Compound; Symmetry; System; Method; Largest spin moment on one atom [μB]
potassium gadolinium aluminum arsenide (K3Gd3AlAs4); P6_3mc, no. 186; -; PBE+U; 7.150
Gd2 O8 Si1 W1; I-4, no. 82; at 2 GPa; GGA-PBEsol; 6.787